First-principles data

compound  space group  case  observed  method  remark  WF [eV]
ordered Ta0.5Nb0.5 (100) surface  Cmmm, #65  film 9.8 angstroms in thickness  -  PBEsol  -  3.72
ordered Zn0.5Cd0.5O (110) surface  P4/mmm, #123  film 6.8 angstroms in thickness  -  LDA+U  -  4.99
TaNbN2  Imm2  (100) surface, 7.4 Å film  -  WC  -  3.90
potassium  -  (110)-oriented slab, roughly 11 Å in thickness, outermost K sites occupied by Cs  -  PBE  -  2.21
iron diantimonide (110) surface  Pnnm, #58  film 8.6 angstroms in thickness  -  WC  doubtful  4.27
AgBiPCl  R3m, #160  freestanding sheet, thickness of 3 layers  -  PBEsol+D3  doubtful  3.62
B31 nickel monosilicide (001) surface  -  film 5.6 angstroms in thickness  NiSi (Pnma): work function = 4.82 eV  PBE  -  4.34
W2MoSi6 (001) surface  Immm, #71  film 4.8 angstroms in thickness  -  LDA  -  4.99